First-principles data

ωB97X-D3(BJ) predicts that the gas-phase ligand exchange ZrF4 + Zn(C2H5)2 → Zr(C2H5)F3 + Zn(C2H5)F has a R_Zr–F (reacting bond in reactant 1) of 1.90 Å, a BO_Mayer(Zr–F) of the reacting bond in reactant 1 of 0.92, a Hirshfeld partial charge on the Zr atom of the first reactant of 1.06 e, a bond distance d(Zn–C) (reactant 2, reacting bond) of 1.96 Å, a Mayer bond order of the reacting Zn-C bond in the second reactant of 0.97 and a q_Hirshfeld(Zn) in reactant 2 of 0.48 e. PBE0-D3(BJ) predicts that gaseous ZrF4 has a d(Zr-F), centre to ligand of 1.891 Å, a partial charge on the central Zr from IAO population analysis of 1.98 e and a Bader charge of the central Zr atom of 2.78 e.